Calculated properties

[DFT (r2SCAN)] ZnZr₈N₄ (210) (I4/m): specific surface energy = 1.88 J/m2
[DFT (r2SCAN)] Hf₂ZrN₄ (100) (Pnma): specific surface energy = 1.65 J/m2
[DFT (r2SCAN)] La₃Au₃Bi₄ (310) (I4̄3d) (remark: may be polar): specific surface energy = 0.86 J/m2
[r²SCAN+rVV10] monoclinic barium magnesium disilicate (130): specific surface energy = 1.04 J/m2
[DFT (r2SCAN)] BaAl2Sb2O7 (R32), (0001) surface (remark: may be polar): specific surface energy = 1.80 J/m2
[DFT (r2SCAN)] CsKTiO₃ (101̄) (C2/c): specific surface energy = 0.37 J/m2
[DFT (r2SCAN)] Fe3GaSi2 (P6/mmm), (0001) surface: specific surface energy = 2.04 J/m2
[r²SCAN+rVV10] graphite (C) (P63/mmc), (0001) surface: specific surface energy = 0.21 J/m2; vs expt.: surface energy 0.11 J/m² (graphite, (0001) face, basal plane, approximate)
[DFT (r2SCAN)] TiSnO₄ (100) (P4̄2₁m): specific surface energy = 1.15 J/m2
[DFT (r2SCAN)] HfNbInC (P-3m1), (10-11) surface: specific surface energy = 2.05 J/m2
[DFT (r2SCAN)] thallium gallium telluride (110) (I4/mcm): specific surface energy = 0.16 J/m2
[r²SCAN+rVV10] Ba₃AlSb₃ (100) (Cmce): specific surface energy = 0.43 J/m2
[r²SCAN+U] ZnAu₂O₄ (001) (I4₁/amd): specific surface energy = 0.48 J/m2
[DFT (r2SCAN)] InGa₂AlO₆ (401̄) (Cm): specific surface energy = 1.08 J/m2
[r²SCAN+rVV10] Rh₃Pb₂S₂ (001) (C2/m): specific surface energy = 0.41 J/m2
[DFT (r2SCAN)] Mg3In2S6 (C2/m), (131) surface: specific surface energy = 0.39 J/m2
[r²SCAN+D4] Sb₄Se₂S (112̄3) (R3̄m): specific surface energy = 0.52 J/m2
[DFT (r2SCAN)] LaMg4Cu (P-62m), (10-10) surface: specific surface energy = 0.95 J/m2
[DFT (r2SCAN)] Ca₂LaGeN (101) (P4/mmm): specific surface energy = 0.92 J/m2
[r²SCAN+D4] CdSb₂ (011̄2) (P3̄m1) (remark: perhaps lowered by a distortion): specific surface energy = 0.51 J/m2
[DFT (r2SCAN)] TaIr8 (I4/mmm), (110) surface: specific surface energy = 2.99 J/m2
[r²SCAN+rVV10] AgCuZnGeTe₄ (211) (I4̄): specific surface energy = 0.47 J/m2
[DFT (r2SCAN)] TcCoGe₄ (110) (I4/mcm), ISPIN = 1: specific surface energy = 0.86 J/m2
[DFT (r2SCAN)] Mn12Fe17 (I-43m), (100) surface: specific surface energy = 1.98 J/m2
[r²SCAN+rVV10] hafnium diselenide (0001) (P3̄m1): specific surface energy = 0.16 J/m2
[DFT (r2SCAN)] SrMg₂F₆ (112̄0) (P3̄1m): specific surface energy = 0.77 J/m2
[r²SCAN+rVV10] NaZn₄Sb₃ (101̄0) (P6₃/mmc): specific surface energy = 0.47 J/m2
[DFT (r2SCAN)] MnNi₅ (001) (Cmmm): specific surface energy = 2.50 J/m2
[DFT (r2SCAN)] Al₅As₃S₃ (101) (Cm): specific surface energy = 0.76 J/m2
[DFT (r2SCAN)] Ti₂Re (011̄2) (P3̄m1): specific surface energy = 2.48 J/m2
[DFT (r2SCAN)] Ca4Al6O13 (I-43m), (211) surface (remark: may be polar): specific surface energy = 1.79 J/m2
[DFT (r2SCAN)] Nd2Zn15Ge2 (R-3m), (0001) surface: specific surface energy = 1.06 J/m2